Simulation summary

Calculations on the etch step (*CH2)SiF2(CH3) + H2O(g) → *CH3 + SiF2(CH3)(OH)(g) (H2O breaking the last Si-C back bond) on (101)-oriented α-cristobalite SiO₂ with 4.9 single surface silanol groups per square nanometer (1.63 nm² slab model) with HSE06-D3(BJ)//r2SCAN+rVV10 yield a lowest unoccupied eigenvalue of the reacted slab, referenced to the vacuum level, with no gas-phase products present of -1.32 eV.

With r2SCAN+rVV10, we obtain for the etch step (*Si)GeH2(OH) + H2O(g) → *SiH + GeH2(OH)2(g) (H2O breaking the last Ge-Si back bond) on Si(111), with one H on each top Si atom (1.15 nm² cell) (remark: its k-points omit Γ, so the gap may be too wide; the reference surface relaxed to a lower form) a lowest unoccupied eigenvalue of the reacted slab, referenced to the vacuum level, with no gas-phase products present of -3.62 eV.

Calculations on the reaction SiH2Cl* + H* → SiH2* + HCl(g) (elimination from an adsorbed fragment; the group's Cl leaves with the other site's H, and its Si atom bonds to that site) at two neighbouring top atoms (C-SiH2Cl and C-H) on (000-1)-oriented 4H-SiC with an otherwise H-saturated surface (lateral cell size 0.98 nm²) with r2SCAN+rVV10 (remark: its k-points omit Γ, so the gap may be too wide) yield a vacuum-aligned lowest empty level of the slab after reaction and purge of any gaseous product of -1.33 eV.

Calculations on the reaction N-H* + SiH2I2 → N-SiHI2* + H2 (first ligand exchange) on NH₂/NH-terminated β-Si₃N₄(0001) (6.0 and 6.0 nm⁻², respectively) (lateral cell size 1.50 nm²) with HSE06-D3(BJ)//r2SCAN+rVV10 yield a vacuum-aligned lowest empty level of the slab after reaction and purge of any gaseous product of -1.67 eV.

Calculations on the etch step (*Ge)3GeH + HF(g) + NH3(g) → (*Ge)3GeF + H2(g) + NH3(g) (HF replacing H, with NH3 as the proton's relay) on H-terminated Ge(111) (one H per surface Ge atom) (1.25 nm² slab model) with HSE06-D3(BJ)//r2SCAN+rVV10 (remark: its k-points omit Γ, so the gap may be too wide) yield a lowest unoccupied eigenvalue of the reacted slab, referenced to the vacuum level, with no gas-phase products present of -3.36 eV.

With HSE06-D3(BJ)//r2SCAN+rVV10, we obtain for the etch step *Ti + *OH + HBr(g) → *Ti-Br + H2O(g) (HBr turning OH into H2O; once the site has reacted with 1 HBr) on clean anatase TiO₂(101) surface (1.16 nm² slab model) a lowest unoccupied eigenvalue of the reacted slab, referenced to the vacuum level, with no gas-phase products present of -5.06 eV.

Calculations on the reaction N-AlMeCl* + H → N-AlCl(CH2)* + H2 (hydrogen abstraction by a radical; following N-H* + AlMe2Cl → N-AlMeCl* + CH4; the grafted Al is bonded to one N and one NH2 of the surface) on AlN(10-10) slab whose top Al atoms each carry one NH₂ and whose top N atoms each carry one H (lateral cell size 0.93 nm²) with HSE06-D3(BJ)//r2SCAN+rVV10 yield a vacuum-aligned lowest empty level of the slab after reaction and purge of any gaseous product of -2.45 eV.

With HSE06-D3(BJ)//r2SCAN+rVV10, we obtain for the reaction SiH3CH3(g) + H* → SiH2CH3* + H2(g) (exchange with a surface group; the two bonds swap partners) at a surface Ge atom next to Si on H-passivated Si(001)-2×1 (lateral cell size 2.36 nm²) (remark: its k-points omit Γ, so the gap may be too wide) a vacuum-aligned lowest empty level of the slab after reaction and purge of any gaseous product of -3.11 eV.